crystal & symmetry & system & method & remark & surface energy [J m-2] & experiment \\
\hline
ordered WGe0.5Si1.5 & P4mm & (110) slab, 9.2 Å film & DFT-PBE & - & 2.0 & - \\
w-BN & - & (11-20) slab, 8.9 Å film & DFT-PBE & doubtful: it includes the strain energy of another functional's geometry & 2.2 & - \\
hexagonal FeTe & P63/mmc & (11-20) slab, 6.0 Å film & SevenNet-l3i5 (machine-learned potential) & - & 0.6 & - \\
ordered CdS0.2Te0.8 & R3m & (11-20) slab, 6.7 Å film & DFT-PBE & doubtful: it includes the strain energy of another functional's geometry & 0.2 & - \\
NbTiSi4 & F222 & (110) slab, 8.3 Å film & revPBE & doubtful: it includes the strain energy of another functional's geometry & 2.2 & - \\
ordered Mg0.2Zn0.8S & I-4 & (100) slab, 12.8 Å film & PBEsol+D3 & doubtful: it includes the strain energy of another functional's geometry & 1.3 & - \\
TiTaSi2 & Pmc21 & (010) slab, 10.0 Å film & DFT-PBE & doubtful: it includes the strain energy of another functional's geometry & 2.5 & - \\
ordered Ca2Si0.5Ge0.5 & P4/mmm & (101) slab, 8.2 Å film & SevenNet-0+D3(BJ) (machine-learned potential) & - & 0.6 & - \\
AlCo2IrTi2 & Amm2 & (010) slab, 5.6 Å film & DFT-PBEsol & - & 2.4 & - \\
AlNbTiC & P-3m1 & (10-10) slab, 13.3 Å film & DFT-PBE & doubtful: it includes the strain energy of another functional's geometry & 2.8 & - \\
Ga & Cmce & (001) surface, 9.0 Å film & rSCAN & doubtful: it includes the strain energy of another functional's geometry & 0.7 & Ga (Cmce): mean surface energy 0.77 J/m² (293 K) \\
MgSiO3 ilmenite & - & (0001) slab, 4.6 Å film & rigid-ion Morse (force field) & - & 1.5 & - \\
Al2S3 & R-3c & (10-11) slab, 5.0 Å film & PET-OMat-S (machine-learned potential) & - & 0.3 & - \\
Ni2LuB2C & I4/mmm & (100) slab, 6.9 Å film & PW91 & doubtful: it includes the strain energy of another functional's geometry & 2.2 & - \\
ordered In0.5Al0.5N & Pmc21 & (010) slab, 11.5 Å film & DFT-PBE & doubtful: it includes the strain energy of another functional's geometry & 1.5 & - \\
tetragonal BaO2 & - & (001) slab, 6.9 Å film & DFT-PBE & - & 0.2 & - \\
Cu2AgPt & Pmm2 & (110) slab, 4.4 Å film & PET-OMAD-S (machine-learned potential) & - & 1.4 & - \\
WMo & Cmmm & (010) surface, 11.1 Å film & DFT-PBE & doubtful: it includes the strain energy of another functional's geometry & 3.0 & - \\
epsilon-Fe & - & (0001) slab, 7.7 Å film & DFT-PBEsol & doubtful & 3.4 & Fe (δ, Im-3m): mean surface energy 1.91 J/m² (at melting point, in argon, zero creep) \\
CoAgAs2 & P-3m1 & (11-20) surface, 5.7 Å film & SevenNet-l3i5 (machine-learned potential) & - & 0.9 & - \\
Zintl phase TlNa & - & (001) slab, 15.0 Å film & DFT-PBE & doubtful: it includes the strain energy of another functional's geometry & 0.3 & - \\
CuNaSe & P4/nmm & (100) slab, 10.1 Å film & DFT-r2SCAN & doubtful: it includes the strain energy of another functional's geometry & 0.5 & - \\
TiZrCS & R3m & (11-20) slab, 5.0 Å film & RPBE & doubtful: it includes the strain energy of another functional's geometry & 1.7 & - \\
AlN & Fm-3m & (001) surface, 18.2 Å film & DFT-r2SCAN & - & 1.6 & - \\
Hg2MgS2Se & P3m1 & (11-20) slab, 6.3 Å film & DFT-PBE & doubtful: it includes the strain energy of another functional's geometry & 0.3 & - \\
rocksalt ZnO & - & (110) slab, 10.7 Å film & DFT-PBEsol & doubtful: it includes the strain energy of another functional's geometry & 1.6 & - \\
TiIrSi2 & P21/m & (001) surface, 6.0 Å film & PET-OMat-S (machine-learned potential) & - & 1.8 & - \\
gamma-CuI & - & (110) slab, 8.4 Å film & PBE+D3(BJ) & - & 0.3 & - \\
TiSiC2 & P3m1 & (11-20) surface, 8.1 Å film & DFT (LDA) & doubtful: it includes the strain energy of another functional's geometry & 2.3 & - \\
Ni2Pt & Immm & (100) slab, 4.0 Å film & DFT-PBE & - & 2.1 & - \\
Ta3N5 & Cmcm & (001) slab, 10.3 Å film & DFT (LDA) & doubtful: it includes the strain energy of another functional's geometry & 2.1 & - \\
Co & Fm-3m & (110) slab, 8.6 Å film & DFT-PBEsol & - & 2.9 & Co (Fm-3m): mean surface energy 1.95 J/m² (solid at melting point) \\